Computed values

Task: estimate the r2SCAN ΔSCF on r2SCAN+rVV10 geometries result for a Se atom (bonded to 2 H, and to Hf of the surface) of intact adsorbed H2Se on hydroxylated monoclinic HfO2(-111) surface (2.3 terminal OH/nm², 2.3 bridging OH/nm²) (coverage 0.76 per nm²) (remark: not checked against measurements; at best metastable, as a reacted form is lower).
Answer: ΔBE(Se 3d5/2) vs. gas-phase H2Se (reference Se bonded to 2 H) -0.90 eV, Se 3d5/2 BE shift, initial-state part (reference: Se bonded to 2 H in gas-phase H2Se) 0.73 eV and final-state contribution to the Se 3d5/2 core-level shift relative to Se bonded to 2 H in gas-phase H2Se -1.63 eV

Task: estimate the RPBE ΔSCF on r2SCAN+rVV10 geometries result for a Se atom (bonded to 3 Co of the surface) of reacted H2Se (split into Se (on Co) and 2 × H (on Co)) on clean Co(0001) (coverage 1.19 per nm²) (remark: not checked against measurements; other products may be lower).
Answer: work-function-corrected Se 3d5/2 binding energy shift vs. Se with 2 bonded H neighbours in H2Se vapour (Φ of the adsorbate-free surface added) -4.06 eV